## SiH$_2$I$_2$ on Si-terminated tetragonal MoSi$_2$(112) with 5.6 preadsorbed I atoms per nm², 1.24 nm² cell
rev-vdW-DF2 results
remark: the surface itself rearranges; the search may have missed a lower arrangement of the layer
longest I–Si bond in the adsorbed species: 2.47 Å
longest Si–H bond in the adsorbed species: 1.49 Å